[r2SCAN+rVV10] GaAs (001) (clean, c(4x4) alpha phase), reaction PH3(g) → PH2* + H* (dissociative adsorption; PH2 goes to the Ga atom and H to the As atom) at the two atoms of one dimer (bare Ga and bare As), mid-block dimer, 1.28 nm² periodic cell: r(P-Ga), bond formed, in the product geometry = 2.32 Å, r(H-As), bond formed, in the product geometry = 1.51 Å